{"compound": "a-Ga-Zn-O (cation ratio Ga:Zn = 1:5)", "system": "O atom (bonded to 4 Zn at 1.90 to 1.97 Å), defect-free, melt-quenched sample 5", "method": "r2SCAN with semicore states", "remark": "such values missed their lab check; a learned potential made the glass", "¹⁷O NMR quadrupolar coupling parameter C_Q [MHz]": -1.58}
{"compound": "Ni2Al3", "space_group": "P-3m1", "system": "I trapped at a vacancy of Ni", "method": "r²SCAN", "remark": "not checked against measurements; the lowest interstitial has a host atom off its site, which may take a high barrier to reach; in the undisturbed crystal it would dissolve less, bind to vacancies much more strongly and perhaps move faster", "common logarithm of the vacancy content per matrix atom that puts half of the I in I–vacancy complexes at 100 °C": -18.3, "common logarithm of the vacancy content per matrix atom that puts half of the I in I–vacancy complexes at 400 °C": -10.2, "common logarithm of the vacancy content per matrix atom that puts half of the I in I–vacancy complexes at 800 °C": -6.4}
{"compound": "near-interface O interstitial at HfO2 on GaN(0001)", "system": "3.5 Å into a-HfO2, interface 1 = Ga-face (0001) GaN in contact with HfO2, 3 Hf + 1 O bonding in the 0 charge state, 4 Hf bonding in the -2 charge state", "method": "r²SCAN", "remark": "one site in one model; one charge is only metastable; includes a wider rearrangement of the stack; not converged with the cell's size; the same calculation in HSE06 missed its lab check", "Et − Ev (-1/-2), GaN [eV]": -0.14}
{"compound": "Sr,Ta-codoped polar orthorhombic HfO2 (Pca2₁) with 6.25% Sr and 12.5% Ta on the cation sites", "system": "zero external stress, one Hf26Ta4Sr2O64 SQS supercell, one domain, index 1 for the long axis and 3 for the polar axis, pointing along P relative to fluorite", "method": "GGA-PBEsol", "remark": "not checked against measurements", "e33 [C/m²]": -1.09, "e31 [C/m²]": -1.95, "e32 [C/m²]": -1.56, "e15 [C/m²]": -0.17, "e24 [C/m²]": 0.84}
{"compound": "an extra Re atom in amorphous Ru37Ta37N26", "system": "relaxed from the largest voids, mean over sites", "method": "r²SCAN", "remark": "a learned potential made the glass", "QTAIM charge of Re at the saddle point of the hop with the smallest migration barrier [e]": 0.34, "Bader volume of Re at the saddle point of the lowest-barrier hop [Å3]": 16.6, "μ(Re) at the saddle point, lowest-barrier hop [μB]": 0, "shortest interatomic distance to Re at the saddle point of the minimum-barrier jump [angstrom]": 2.00}
{"compound": "α-AlF3(01-12) + 1 AlF3", "system": "reaction Al(acnac)2* + F* + Hacnac(g) → Al(acnac)3* + HF(g) (acnac = 4-iminopent-2-en-2-olate) at the added Al atom (originally bonded to 5 F), surface unit cell of 1.92 nm²", "method": "ωB97M-V//r2SCAN+rVV10", "remark": "not checked against measurements; a state may be metastable; crowded by its periodic images", "ligand-uptake reaction energy [eV]": -0.49}
{"compound": "amorphous InGaZnO4 with a low mass density of 4.75 g cm⁻³", "system": "In atom (bonded to 4 O; to 5 O without the defect; 3.68 Å from the defect) at interstitial H (charge +1; as a hydroxyl; nearest metals Ga at 2.4 Å, Zn at 2.6 Å, In at 2.7 Å, Ga at 3.2 Å and Zn at 3.3 Å)", "method": "LAK on r2SCAN geometries", "remark": "such values missed their lab check, which had only other elements; a learned potential made the glass; includes a lasting rearrangement of the glass", "¹¹⁵In nuclear quadrupole coupling constant (C_Q) [MHz]": 560}
{"compound": "wurtzite gallium nitride", "space_group": "P6_3mc", "system": "Cd-on-Ga substitution complexed with a Cd-on-Ga substitution, charge -1, spin 1/2, about Cs symmetry, nucleus: Cd with 4 N at 2.15 to 2.19 Å, part of the defect, 2.19 Å from the atom with the most spin, the lower in isotropic coupling's size of 2 such", "method": "HSE", "remark": "the isotropic part lacks core polarization", "cadmium-111 principal hyperfine constant smallest in magnitude [MHz]": 195, "¹¹¹Cd principal hyperfine coupling of intermediate magnitude [MHz]": 276, "principal component of the ¹¹¹Cd A tensor largest in absolute value [MHz]": 277}
{"compound": "(110) face of In0.5Ga0.5As with no preadsorbed species", "system": "etch step *Ga + *AsH2 + HCl(g) → *Ga-Cl + AsH3(g) (HCl turning AsH2 into AsH3, with its Cl going to Ga; once the site has reacted with 2 HCl), 1.46 nm² supercell", "method": "r2SCAN+rVV10", "remark": "not checked against measurements; a barrierless path may exist; a lower path may exist; the alloy is an ordered stand-in", "activation energy from the adsorbed state [eV]": 0.74, "TS energy relative to isolated reactants [eV]": 0.16, "reverse barrier from the adsorbed products [eV]": 0.32}
{"compound": "symmetric-dimer (2×1) reconstruction of bare diamond(100)", "system": "etch step XeF2(g) → F (on 1 C) + XeF (on 1 C) (XeF2 breaking its Xe-F bond), 1.01 nm² supercell", "method": "r2SCAN+rVV10", "remark": "r2SCAN+rVV10's magnetism here may be an artefact", "scissile F–Xe bond length in the transition structure [angstrom]": 2.15, "lower bound on the imaginary frequency of the transition state [cm^-1]": 307}
{"compound": "CH3CHO adsorbed on Al/Cu-terminated η2-CuAl(001) (axes b < c < a)", "method": "r2SCAN+rVV10//rev-vdW-DF2", "remark": "the same calculation in rev-vdW-DF2 missed its lab check", "adsorption energy E_ads (negative = bound) [eV]": -1.96, "E_f [CH4(g)/H2O(g)/H2(g) reference] [eV]": 0.91}
{"compound": "β-gallium(III) oxide", "space_group": "C2/m", "system": "Si-on-Ga substitution complexed with a C-on-O substitution, -1 charge state, O site with CN = 4 and Ga site with CN = 4, Cs symmetry", "method": "r²SCAN", "mean separation of the defect's silicon atom from 3 neighbouring oxygen atoms [angstrom]": 1.690, "C–Si bond length at the defect [angstrom]": 1.763, "total spin moment m_spin [μB]": 0}